Compound	Symmetry	Case	Method	Remark	Result	experiment
V3Se2Te4	No. 156	using the Mo3Se2Te4 cell parameters	rev-vdW-DF2	-	net magnetic moment μ 0.3 μ_B/atom	-
GeI3	No. 148	(10-10)-plane biaxial strain: +1.5%	PBEsol+D3	-	V/N 40 Å^3/atom	-
InGeS3	No. 162	-	PET-OMAD-S+D3(BJ) (machine-learned potential)	-	Hill-averaged shear modulus GH 26.51 GPa; E_Hill 66.21 GPa; C11 136.9 GPa; C12 36.21 GPa; C13 10.89 GPa; C33 54.46 GPa	-
intermetallic Sr3Ca3Zn2	No. 10	-	r²SCAN	-	E_form -0.1 eV per atom	-
ZrHf2SiSe8	No. 111	-	mBJ	-	strong-absorption onset (α = 10 μm⁻¹) 1.794 eV; R at 589 nm 38.80 %; refractive index n (λ = 589 nm) 3.913; extinction coefficient at 589 nm 1.199; refractive index n (λ = 193 nm) 1.620; extinction coefficient at 193 nm 2.014	-
tetragonal HfO2	-	shear strain of +1.5% between the [001] and [110] directions	HSE06+BSE	-	BSE refractive index at 589 nm 2.251	unstrained HfO2 (phase not stated): refractive index 2.122 (at 589 nm)
intermetallic MnCo3Al2	No. 123	-	LDA	-	density of states within about 0.2 eV of the Fermi energy 0.585 states/eV per atom; spin polarization P close to the Fermi level 75.53 %; largest atomic spin magnetic moment 2.421 μ_B; magnetocrystalline anisotropy per atom (positive favours an easy axis over an easy plane) 0.002 meV/atom; magnetocrystalline anisotropy energy density (positive for an easy axis) 0.036 MJ/m³; M_orb for the most magnetic atomic species 0.027 μ_B	-
Ag4CdHgSn2S4Se4	P1	at 1 GPa	PET-MAD-S 1.6+D3(BJ) (machine-learned potential)	-	V/N 25 Å^3/atom	-
Mg3TeSe2	No. 71	-	r²SCAN	-	directional harmonic mean hole mass ⟨1/mh*⟩⁻¹ 0.489 m₀; median optical transition energy 5.756 eV	-
magnesium cadmium tin oxide Mg2CdSn3O6	No. 8	shear strain of +2.25% between the [100] and [010] directions	r2SCANh	-	computed electronic band gap 2.6 eV	-
zirconium aluminum oxide Zr2AlO5	No. 63	-	GGA-PBEsol	-	E_form -3.1 eV per atom	-
intermetallic Hf4Cr2IrRh	No. 123	-	WC	-	computed electronic band gap 0.0 eV	-
Co2InGe	Fm-3m	-	GGA-PBEsol	-	C12 127.4 GPa; C44 3.87 GPa; largest atomic spin magnetic moment 0.695 μ_B; isotropic Poisson ratio (VRH) 0.457	-
intermetallic RhAg7	No. 225	-	HSE	-	computed electronic band gap 0.0 eV	-
EuI3O9	No. 14	-	HSE	-	net magnetic moment μ 0.5 μ_B/atom	-
intermetallic Mo3Co3Ni2	No. 25	-	AM05+SOC	-	density of states within about 0.2 eV of the Fermi energy 1.124 states/eV per atom; largest atomic spin magnetic moment 1.425 μ_B; maximum absolute local orbital moment 0.074 μ_B	-
niobium vanadium selenide NbVSe4	No. 6	-	HSE06+D3(BJ)	-	largest atomic spin magnetic moment 1.543 μ_B	-
FeCo4Ga3	Pmmm	-	r²SCAN	doubtful	net magnetic moment μ 0.7 μ_B/atom	-
Sn3Br4I2	P-3m1	+2% biaxial strain in the (0001) plane, other dimensions held	r²SCAN	-	average electron effective mass 0.59 m₀	-
intermetallic Nb2VCr	No. 123	using the Nb2VMo cell parameters	AM05	-	computed electronic band gap 0.0 eV	-
Al5Ga3Sb7As	No. 160	-	M06-SX	-	computed direct gap Eg,dir 0.873 eV	-
Mn3HgSe3Te	No. 156	magnetic moments reversed on every other (11-20) plane	r²SCAN	-	net magnetic moment μ 0.0 μ_B/atom	-
NaSr2O2I	No. 166	using the Sr2AgO2I cell parameters	GGA-PBEsol	-	mean nearest-neighbour (NN) spacing 2.414 angstrom; mean Na-site bond distance (CN = 2) 2.106 angstrom	-
fcc Co	-	-	LDA	-	computed electronic band gap 0.0 eV	band gap 0 eV (A1, metallic, no gap)